First-principles data

BaCuSe₂SmTe in Cmcm
functional: r2SCAN+rVV10
formation energy: -1.70 eV per atom

C₃BiH₉ in P-1
functional: r2SCAN+rVV10
formation energy: -0.05 eV per atom